DFT results

TiPt6Sb (space group P4/mmm)
functional: r²SCAN
L*: 81
CIE 1976 a* coordinate: 0.00
CIELAB b*: -2
chroma in the CIE L*a*b* colour space: 2

Al9Ir2 (space group #14)
functional: r²SCAN
L*: 79
CIE 1976 a* coordinate: 1
CIELAB b*: -3
chroma in the CIE L*a*b* colour space: 3

Ba2Pt6SnP (space group C2/m)
functional: r²SCAN
L*: 77
CIE 1976 a* coordinate: -1
CIELAB b*: 3
chroma in the CIE L*a*b* colour space: 3

In2Hf6N (space group #225)
functional: r²SCAN
L*: 75
CIE 1976 a* coordinate: 1
CIELAB b*: 1
chroma in the CIE L*a*b* colour space: 2

RuCoMgGe (space group #216)
functional: r²SCAN
L*: 78
CIE 1976 a* coordinate: 1
CIELAB b*: 4
chroma in the CIE L*a*b* colour space: 4

InPt4Ca2Ge3 (space group #115)
functional: r²SCAN
L*: 82
CIE 1976 a* coordinate: -3
CIELAB b*: 14
chroma in the CIE L*a*b* colour space: 14

AuAgCs2 (space group #38)
functional: r²SCAN
L*: 64
CIE 1976 a* coordinate: -2
CIELAB b*: -1
chroma in the CIE L*a*b* colour space: 2

Y4P3S (space group #139)
functional: r²SCAN
L*: 61
CIE 1976 a* coordinate: -2
CIELAB b*: -3
chroma in the CIE L*a*b* colour space: 4